| Crystal | Symmetry | System | Functional | Remark | O 1s core-level binding energy shift relative to the average over O sites in the perfect crystal [eV] | Initial-state O 1s binding-energy shift with respect to the O site average in the pristine crystal [eV] | ΔEB(O 1s) due to final-state effects (vs. site-averaged O in the pristine host) [eV] |
|---|---|---|---|---|---|---|---|
| IGZO (InGaZnO4) | P2/m | Al_Ga-O_i, Ga and Zn ordered in rows, charge -2, atom: O with 1 Ga at 1.87 Å, 3 Zn at 1.98 to 2.15 Å and 1 O at 2.42 Å, part of the defect | r2SCAN ΔSCF | such values missed their lab check | -2.16 | -2.12 | -0.04 |